First-principles data

4H-SiC in P63mc, Cl on C's site, on the hexagonal site of C, net spin 0 μB at charge +3 and 1 μB at charge +2, in a metastable form at charge +3 | HSE06 | total mass-weighted distortion ΔQ (+3/+2): 1.35 amu^½ Å | maximum displacement of any atom between the q = +3 and q = +2 geometries: 0.23 Å
monoclinic hafnium(IV) oxide in P2<sub>1</sub>/c, Re atom occupying a Hf lattice site (Re<sub>Hf</sub>), spin state with total moment 0 μB for defect charge +3 and 1 μB for defect charge +2 | DD-r2SCAN | total mass-weighted distortion ΔQ (+3/+2): 2.02 amu^½ Å | maximum displacement of any atom between the q = +3 and q = +2 geometries: 0.13 Å
alpha-quartz silicon(IV) oxide in P3<sub>2</sub>21, C atom occupying an O lattice site (C<sub>O</sub>), overall spin moment 1 μB when the defect charge is +1, 2 μB when it is 0, metastable arrangement when it is 0 | HSE06 (remark: one charge is never the lowest (negative U)) | total mass-weighted distortion ΔQ (+1/0): 10.72 amu^½ Å | maximum displacement of any atom between the q = +1 and q = 0 geometries: 0.83 Å
beta-trisilicon tetranitride, N-on-Si antisite defect (N<sub>Si</sub>), spin state with total moment 0 μB for defect charge -1 and 1 μB for defect charge -2 | r2SCAN | total mass-weighted distortion ΔQ (-1/-2): 1.14 amu^½ Å | maximum displacement of any atom between the q = -1 and q = -2 geometries: 0.23 Å